{"formula": "amorphous InGaZnO4 (cooled at 3 K/ps)", "case": "Ga atom (bonded to 4 O at 1.80 to 1.90 Å) (the higher in coupling of 2 such), defect-free, quenched sample 1", "xc": "HSE06 on r²SCAN geometries", "remark": "such values missed their lab check; a learned potential made the glass", "⁷¹Ga quadrupole coupling constant (C_Q) [MHz]": 20.4}
{"formula": "amorphous form of Ga2O3", "case": "Ga atom (bonded to 4 O at 1.84 to 1.90 Å), defect-free, quenched sample 1", "xc": "r2SCAN", "remark": "such values missed their lab check; a learned potential made the glass", "⁷¹Ga quadrupole coupling constant (C_Q) [MHz]": 15.6, "electric field gradient asymmetry parameter": 0.77}
{"formula": "amorphous InGaO_x (In/Ga = 1/5)", "case": "Ga atom (bonded to 4 O; 3.86 Å from the defect) at interstitial H (charge +1; as a hydroxyl; nearest metals In at 2.4 Å, Ga at 2.5 Å, In at 2.6 Å, Ga at 3.0 Å and Ga at 3.4 Å)", "xc": "r2SCAN", "remark": "such values missed their lab check; a learned potential made the glass", "⁷¹Ga quadrupole coupling constant (C_Q) [MHz]": -13.7, "electric field gradient asymmetry parameter": 0.41}